Simulation summary

- La5RuAg4 (space group P4/mmm, tetragonal): r²SCAN density of states at the Fermi level 0.81 per eV per atom
- Nb3V8Sn (space group P3m1, trigonal): r²SCAN density of states at the Fermi level 0.86 per eV per atom
- LaSi5 (space group C2/m): r²SCAN density of states at the Fermi level 0.098 per eV per atom
- Sc4HfRh5 (space group P4/mmm, tetragonal): r²SCAN density of states at the Fermi level 0.50 per eV per atom
- Mg2Pd8Sb (space group Immm, orthorhombic): r²SCAN density of states at the Fermi level 0.32 per eV per atom
- dicalcium stannide (space group P6_3/mmc, hexagonal): r²SCAN density of states at the Fermi level 0.091 per eV per atom
- BaLaPt8B2 (space group P6/mmm, hexagonal): r²SCAN density of states at the Fermi level 0.28 per eV per atom
- Hf3Rh (space group P4/mmm): r²SCAN density of states at the Fermi level 0.94 per eV per atom
- NaPtTeO6 (space group P-31c, trigonal): r²SCAN density of states at the Fermi level 0.46 per eV per atom
- YRh12B6 (space group R-3m, rhombohedral): r²SCAN density of states at the Fermi level 0.73 per eV per atom
- FePd5Pt6 (space group Cmmm, orthorhombic): r²SCAN density of states at the Fermi level 0.94 per eV per atom
- Ni3Ir7 (space group C2/m, monoclinic): r²SCAN density of states at the Fermi level 0.95 per eV per atom